Sb-substituted IrSi(011) (Si-terminated, one Si → Sb, site depth 2.7 Å), axes b < a < c by rev-vdW-DF2 (remark: this method missed its lab check on pure metals; reference state: a whole plane shifted sideways, so it may depend on the slab's size) -> seg. energy (ref. like site at depth 4.5 Å, negative favors this site) 0.14 eV
gaseous MgClBr⁺, doublet, cation of: bromochloromagnesium by ωB97X-D3(BJ) -> Mg–Cl separation 2.199 Å, Mg–Br separation 2.387 Å, Br–Mg–Cl valence angle 78 degrees